{"formula": "B at the Cu Σ3 (112)[11̄0] symmetric tilt GB (fcc)", "case": "A = 0.63 nm² per solute", "xc": "RPBE", "remark": "the same calculation in r2SCAN missed its lab check", "lowest segregation energy, referenced to an interstitial site in bulk Cu (negative values favour segregation) [eV]": -0.88}